Computed values

compound, space group, case, theory, remark, result
SrPtGe3 (strontium platinum germanide), I4mm, -3% biaxial strain parallel to (001), DFT-r2SCAN, -, electronic density of states near the Fermi level (within about 0.2 eV) 0.278 states/eV per atom; strain energy 15.10 meV per atom; average in-plane stress (tensile positive) -4.179 GPa
ordered RuAs1.5P0.5, Pm, -, DFT-PBEsol, -, incompressibility 178 GPa
intermetallic IrCo2Ni2Al5, R3m, -, DFT-PBEsol, -, electronic density of states near the Fermi level (within about 0.2 eV) 0.556 states/eV per atom; degree of spin polarisation around EF -26.18 %; highest spin magnetic moment among all atomic sites 0.634 μB
Cs2AlGaC4O12, P-1, "+2% uniaxial strain along [100], other dimensions held", RS-DDH, -, calculated lowest direct band-gap energy E_dir 7.915 eV; 50th-percentile optical transition energy 16.88 eV
intermetallic Mg3HfTi2Ag6, Cmmm, -1% uniaxial strain parallel to [100], DFT-HSE06, -, electronic density of states near the Fermi level (within about 0.4 eV) 0.436 states/eV per atom; degree of spin polarisation around EF 11.69 %; highest spin magnetic moment among all atomic sites 1.192 μB
ScAuTe2 (scandium gold telluride), R-3m, -, MACE-MPA-0 (machine-learned potential), without LO-TO splitting, highest optical phonon frequency at Γ 193 cm-1
Ca3CoC4, C2/m, -, SevenNet-0 (machine-learned potential), doubtful: it relaxed to a cell whose proportions differ from the given one's by over 8%; without LO-TO splitting, highest optical phonon frequency at Γ 1599 cm-1
Ni5S (nickel sulfide), P-1, with the lattice vectors of Pd5S, DFT-HSE06, "doubtful: the cells may differ in a second way, such as a distortion that only some of them made, so their differences needn't come from the stated change", electronic density of states near the Fermi level (within about 0.2 eV) 0.226 states/eV per atom; degree of spin polarisation around EF -4.38 %; highest spin magnetic moment among all atomic sites 0.985 μB
Ba2ZnO3 (barium zinc oxide), Immm, +2% uniaxial strain parallel to [100], DSH, -, calculated lowest direct band-gap energy E_dir 3.159 eV
AsGa4NP2, Cm, -, PET-OMat-S (machine-learned potential), -, cell volume per atom 18.9 A^3/atom
Sn2HfF8 (tin hafnium fluoride), C2/m, +1.5% biaxial (001) strain at constant perpendicular cell length, DFT (LDA), -, calculated energy gap 3.93 eV
Mg2Ir4InGe3 (magnesium iridium indium germanide), P-4m2, -, PET-OMat-S (machine-learned potential), -, lowest q = 0 optical phonon frequency ν_opt (minus sign if imaginary) 25.01 cm-1